## LaBiIn2O6 [Pmn21]
AM05 results
remark: doubtful: it includes the strain energy of another functional's geometry
energy of mixing from LaInO3 and BiInO3 in the Pnma structure: 3.467 meV/atom

## cubic BaPdSn [P2₁3, #198], (001) slab, 10.6 Å thick film
HISS results
density of states within about 0.2 eV of the Fermi level: 0.405 states/eV per atom